{"formula": "Y₃Si₆N₁₁", "sg": "P4bm, #100", "case": "+3% biaxial strain in the (001) plane", "xc": "r2SCAN meta-GGA", "harmonic average of the effective mass of holes over crystal directions [m₀]": 1.960, "energy difference ΔE with respect to the unstrained lattice [meV per atom]": 24.57, "average in-plane stress (σxx + σyy)/2 (tensile > 0) [GPa]": 10.87}
{"formula": "Ba₃HfTi₂O₉", "sg": "Pmm2, #25", "case": "+1.6% biaxial strain in the (001) plane, other dimensions held", "xc": "LAK", "remark": "doubtful", "harmonic average of the effective mass of holes over crystal directions [m₀]": 1.348}
{"formula": "YSc₄InN₆", "sg": "Cm, #8", "xc": "r2SCAN meta-GGA", "harmonic average of the effective mass of holes over crystal directions [m₀]": 0.431}
{"formula": "W3MoO12", "sg": "I4mm", "case": "-0.8% uniaxial strain along [001]", "xc": "r2SCAN meta-GGA", "remark": "doubtful", "harmonic average of the effective mass of holes over crystal directions [m₀]": 1.618}
{"formula": "beta-tridymite silica", "case": "-3% biaxial strain in the (11-20) plane", "xc": "LAK", "remark": "doubtful", "harmonic average of the effective mass of holes over crystal directions [m₀]": 1.520}
{"formula": "ScCdInO₄", "sg": "Imma, #74", "case": "+3% uniaxial strain along [100]", "xc": "r2SCAN meta-GGA", "remark": "doubtful", "harmonic average of the effective mass of holes over crystal directions [m₀]": 2.020}
{"formula": "MgSnO2", "sg": "P4mm", "xc": "PBE+D3", "remark": "doubtful", "harmonic average of the effective mass of holes over crystal directions [m₀]": 1.128}
{"formula": "Rb₃K₃Ag₂O₂", "sg": "P4̄m2, #115", "xc": "r2SCAN meta-GGA", "remark": "doubtful", "harmonic average of the effective mass of holes over crystal directions [m₀]": 1.336}
{"formula": "GaB3N2P2", "sg": "Cm", "xc": "rev-vdW-DF2", "harmonic average of the effective mass of holes over crystal directions [m₀]": 0.415}
{"formula": "ordered Mo₀.₅W₀.₅S₂", "case": "freestanding sheet", "xc": "DFT (PBE)", "remark": "doubtful", "harmonic average of the effective mass of holes over crystal directions [m₀]": 0.492}
{"formula": "GeSi5C6", "sg": "P31m", "case": "+1% biaxial strain in the (10-10) plane, other dimensions held", "xc": "DFT (PBE)", "harmonic average of the effective mass of holes over crystal directions [m₀]": 0.630, "energy difference ΔE with respect to the unstrained lattice [meV per atom]": 3.096, "average in-plane stress (σxx + σyy)/2 (tensile > 0) [GPa]": 5.269}
{"formula": "ordered Al₀.₂₅In₀.₇₅P", "sg": "P4̄3m, #215", "case": "+2% uniaxial strain along [110]", "xc": "r2SCAN meta-GGA", "harmonic average of the effective mass of holes over crystal directions [m₀]": 0.263, "energy difference ΔE with respect to the unstrained lattice [meV per atom]": 3.000, "stress along the uniaxial loading direction (positive for tension) [GPa]": 1.959}
{"formula": "TlO₄Cl", "sg": "F4̄3m, #216", "case": "+1.5% biaxial strain in the (110) plane", "xc": "DFT-LDA", "remark": "doubtful", "harmonic average of the effective mass of holes over crystal directions [m₀]": 2.290}
{"formula": "SrFe2P4O14", "sg": "P-1", "case": "+3% biaxial strain in the (001) plane, other dimensions held", "xc": "DFT (PBEsol)", "remark": "not the ground state", "harmonic average of the effective mass of holes over crystal directions [m₀]": 1.678, "maximum spin magnetic moment on a single atom [Bohr magnetons]": 4.068, "energy difference ΔE with respect to the unstrained lattice [meV per atom]": 12.11, "average in-plane stress (σxx + σyy)/2 (tensile > 0) [GPa]": 5.486}
{"formula": "magnesium germanium nitride", "sg": "P3m1, #156", "xc": "r2SCAN meta-GGA", "remark": "doubtful", "harmonic average of the effective mass of holes over crystal directions [m₀]": 0.633}
{"formula": "Li₂TaNbO₆", "sg": "R3̄, #148", "case": "+2% uniaxial strain along [1-100]", "xc": "SCAN", "remark": "doubtful", "harmonic average of the effective mass of holes over crystal directions [m₀]": 1.764}
{"formula": "ordered Hf₀.₂₅Ti₀.₇₅O₂", "sg": "P2/m, #10", "case": "-1.5% biaxial strain in the (100) plane, other dimensions held", "xc": "DFT-LDA", "harmonic average of the effective mass of holes over crystal directions [m₀]": 2.288, "energy difference ΔE with respect to the unstrained lattice [meV per atom]": 9.199, "average in-plane stress (σxx + σyy)/2 (tensile > 0) [GPa]": -8.977}
{"formula": "zinc-blende gallium nitride", "sg": "F4̄3m, #216", "case": "+0.75% uniaxial strain along [001]", "expt.": "unstrained GaN (wurtzite, P63mc): hole mass 0.8 m_e (approximate)", "xc": "DFT (PBE)", "harmonic average of the effective mass of holes over crystal directions [m₀]": 0.349, "energy difference ΔE with respect to the unstrained lattice [meV per atom]": 0.329, "stress along the uniaxial loading direction (positive for tension) [GPa]": 1.256}
{"formula": "Li₂CdSiTe₄", "sg": "I4̄, #82", "case": "+4.5% shear strain between [100] and [001]", "xc": "DFT (PBE)", "harmonic average of the effective mass of holes over crystal directions [m₀]": 0.421, "energy difference ΔE with respect to the unstrained lattice [meV per atom]": 3.119, "shearing stress (τ) [GPa]": 0.702}
{"formula": "Li₂CuI₃", "sg": "P3̄m1, #164", "xc": "PW91", "harmonic average of the effective mass of holes over crystal directions [m₀]": 0.944}
{"formula": "BaCaZr₂O₆", "sg": "Amm2, #38", "xc": "DFT (PBEsol)", "remark": "doubtful", "harmonic average of the effective mass of holes over crystal directions [m₀]": 1.827}
{"formula": "LuSiGeTaO₈", "sg": "I4̄m2, #119", "xc": "DFT-LDA", "remark": "doubtful", "harmonic average of the effective mass of holes over crystal directions [m₀]": 1.547}
{"formula": "ScGa₂AlN₄", "sg": "Pm, #6", "case": "+1% uniaxial strain along [010]", "xc": "DFT (PBE)", "remark": "doubtful", "harmonic average of the effective mass of holes over crystal directions [m₀]": 2.977}
{"formula": "Al₃V₃N₈", "sg": "Pm, #6", "xc": "rev-vdW-DF2", "harmonic average of the effective mass of holes over crystal directions [m₀]": 2.623}